Computed values

According to r2SCAN+rVV10, Rh$_{2}$Se$_{3}$ in Pbcn has an ω$_{p}$ (E ∥ a) of 0.60 eV, a plasma frequency along the b axis of 0.53 eV, a Drude plasma frequency for E ∥ c of 0.73 eV and a maximum directional plasma frequency ω$_{p}$,max of 0.73 eV.